According to HSE, Mg on Si's site next to O on N's site in β-Si3N4 in P63/m (in its lowest form at each charge) (remark: the supercell may bias an open shell's anisotropy; a charge isn't stable at this strain; not checked against measurements) has a Fermi level above E_V at which the stable charge state changes between +1 and 0, with -2% biaxial strain in the (001) plane of -0.004 eV.
According to HSE, Cl on O's site next to a vacancy of O in monoclinic ZrO2 in P21/c (in its lowest form at each charge) (remark: the supercell may bias an open shell's anisotropy; its two charges lie on unlike sites or axes; a charge isn't stable at this strain; not checked against measurements) has a Fermi level above E_V at which the stable charge state changes between +2 and +1, with -2% biaxial strain in the (001) plane of 3.916 eV.
According to HSE, a bismuth-for-zinc substitution in wurtzite ZnO (minimum-energy configuration at every charge state) (remark: a charge isn't stable at this strain; not checked against measurements) has a Fermi level above E_V at which the stable charge state changes between +3 and +2, with -2% biaxial strain in the (001) plane of -0.116 eV.
At the HSE level, a manganese-for-hafnium substitution in baddeleyite-type HfO2 (minimum-energy configuration at every charge state) (remark: the supercell may bias an open shell's anisotropy; it may have changed its form; not checked against measurements) shows a Fermi level above E_V at which the stable charge state changes between 0 and -1, with -2% biaxial strain in the (001) plane of 2.234 eV.
According to HSE, an oxygen-for-carbon substitution in 4H-SiC in P63mc (minimum-energy configuration at every charge state) (remark: a charge isn't stable at this strain; not checked against measurements) has a Fermi level above E_V at which the stable charge state changes between +2 and +1, with -2% biaxial strain in the (001) plane of 2.183 eV.
At the HSE level, a gold-for-gallium substitution in wurtzite GaN (minimum-energy configuration at every charge state) (remark: a doubtful electronic state; it may have changed its form; not checked against measurements) shows a Fermi level above E_V at which the stable charge state changes between 0 and -1, with -2% biaxial strain in the (001) plane of 1.602 eV.
According to HSE, As on Si's site next to B on Si's site in alpha-quartz SiO2 in P3221 (in its lowest form at each charge) (remark: the supercell may bias an open shell's anisotropy; it may have changed its form; not checked against measurements) has a Fermi level above E_V at which the stable charge state changes between +1 and 0, with -2% biaxial strain in the (001) plane of 0.733 eV.
According to HSE, Fe on Ti's site in anatase TiO2 in I41/amd (in its lowest form at each charge) (remark: the supercell may bias an open shell's anisotropy; it may have changed its form; not checked against measurements) has a Fermi level above E_V at which the stable charge state changes between 0 and -1, with -2% biaxial strain in the (001) plane of 1.286 eV.
At the HSE level, an antimony-for-nitrogen substitution in wurtzite AlN (minimum-energy configuration at every charge state) (remark: it may have changed its form; not checked against measurements) shows a Fermi level above E_V at which the stable charge state changes between +2 and +1, with -2% biaxial strain in the (001) plane of 1.869 eV.